First-principles data

With r2SCAN+rVV10, we obtain for NaInS2 (R-3m) a calculated band gap of 2.30 eV. In the lab, NaInS2 (R-3m) shows a band gap of 2.3 eV.
With r2SCAN+rVV10, we obtain for Ti4In2C3(0001) (P6_3/mmc, hexagonal) a surface energy of 0.81 J/m2.
With r²SCAN, we obtain for K24Ir8O33 (Cmm2) a density of 4.34 g/cm³, an energy above competing phases of 7 meV/atom and a cohesive energy of 4.01 eV/atom.
Calculations on Nb3Pd2Pt5Au2 (Cm) with r²SCAN yield a density of 16.11 g/cm³, a cohesive energy of 5.77 eV/atom and a states at Fermi level of 0.532 per eV per atom.
With r2SCAN+rVV10, we obtain for Sr3As2O (P4/mbm, tetragonal) a magnetic moment of 0.00 μB/atom.
Calculations on TiNbN2 (R-3m, rhombohedral) with PBEsol yield a density of 7.08 g/cm³ and a states at Fermi level of 0.41 per eV per atom.
Calculations on NaCaBiWO6(100) (Pna2_1, orthorhombic) with r²SCAN yield an ionization potential of 6.78 eV.
Calculations on Pt3Pb2 (Pnma, orthorhombic) with r²SCAN yield a magnetic moment of 0.00 μB/atom.